First-principles data

Within PBEsol on HSE06 geometries, La on Hf's site next to W on Hf's site in monoclinic HfO2 (P21/c) (charge -1, spin 1, about C1 symmetry, nucleus: Hf with 7 O at 2.04 to 2.24 Å, 3.38 Å from the atom with the most spin) (remark: hardly checked against measurements for such a metal; the isotropic part lacks core polarization) is found to have a Hf-177 isotropic HFCC of 10.2 MHz and a ¹⁷⁷Hf anisotropic hyperfine parameter b (A∥ = a + 2b) of 0.30 MHz.